DFT results

formula; space group; case; theory; ΔEf [eV per atom]; measured
O16SbSrZr7; #1; -; r2SCAN0; -3.5; -
Bi5Sr3; #43; -; DFT-r2SCAN; -0.8; -
AgLa12Ni6; #204; -; DFT-r2SCAN; -0.2; -
OSi3Ta5; #193; -; DFT-r2SCAN; -0.8; -
hexavanadium tridecaoxide; #12; -; DFT-HSE06; -2.5; formation enthalpy -1062 kcal/mol, or -2.424 eV/atom (298 K)
LaO64Sc31Sr16; #8; -; DFT-r2SCAN; -3.6; -
Cu2MgO8P2; #1; -; r2SCAN+U+rVV10; -2.2; -
BaCaHg2; #225; -; DFT-r2SCAN; -0.6; -
O8RuTi3; #71; -; r2SCAN+rVV10; -2.8; -
AlSi24Zr40; #6; spin polarisation off; DFT-r2SCAN; -0.8; -
Co3H; #194; -; DFT-r2SCAN; 0.0; -
S3Sc4Se; #65; -; DFT (LDA); -2.0; -
F2OSb4Sr8; #139; -; r2SCAN+rVV10; -2.1; -
MoO4Sc; #60; -; DFT-r2SCAN; -2.8; -
Bi3Pd12Sn; #123; -; DFT-r2SCAN; -0.3; -
FLa4N3; #65; -; DFT-r2SCAN; -1.9; -